Calculated properties

According to PBEsol ΔSCF on r²SCAN+rVV10 geometries, a surface Co atom (bonded to H and 7 Si; 0.6 Å below the adsorbate-free surface's top heavy atom) beside reacted H2S (split into SH (on Co and Si) and H (on Co)) on clean Si-Co-Si trilayer-terminated CoSi2(111) (coverage 0.91 per nm²) (remark: its lab check passed, but had no case like this; other products may be lower) has a core-level Co 2p3/2 binding-energy shift (relative to the substrate's own line) of -0.01 eV.